Simulation summary

ZrTiSe4, sheet, +1% biaxial strain in its plane | DFT (LDA) | E_strained − E_unstrained 1.833 meV atom⁻¹ | mean normal membrane stress (tension positive) 0.852 N/m
Al8BC5 (R-3m), uniaxially strained by -1.6% along [0001] | PET-OMat-S (machine-learned potential) | E_strained − E_unstrained 2.892 meV atom⁻¹ | uniaxial stress (tension positive) -4.670 GPa
tetragonal zirconium oxysulfide, under uniaxial strain of -3% in the [110] direction, other dimensions fixed | DFT-PBE | E_strained − E_unstrained 12.69 meV atom⁻¹ | uniaxial stress (tension positive) -10.21 GPa
SnSSe (Cm), uniaxially strained by +2% along [010] | PET-OMat-S+D3(BJ) (machine-learned potential) | E_strained − E_unstrained 2.733 meV atom⁻¹ | uniaxial stress (tension positive) 1.735 GPa
In6Se5S, 2D slab, uniaxially strained by +2% along a shortest lattice vector | DFT-r2SCAN | E_strained − E_unstrained 2.253 meV atom⁻¹ | uniaxial membrane stress (negative in compression) 1.021 N/m
1T-SnSe2 (P-3m1), +1.5% shear strain between [1-100] and [11-20] | MACE-MPA-0+D3(BJ) (machine-learned potential) | E_strained − E_unstrained 0.543 meV atom⁻¹ | stress in shear 0.452 GPa
Bi2Sb4Se2Te7 (Cm), +3% biaxial strain in the (100) plane | PET-MAD-S 1.6+D3(BJ) (machine-learned potential) | E_strained − E_unstrained 9.276 meV atom⁻¹ | half-trace of the in-plane stress tensor (compression negative) 1.373 GPa
YSc2InN4 (I-4m2), +0.75% biaxial strain in the (001) plane | DFT-r2SCAN | E_strained − E_unstrained 1.572 meV atom⁻¹ | half-trace of the in-plane stress tensor (compression negative) 2.625 GPa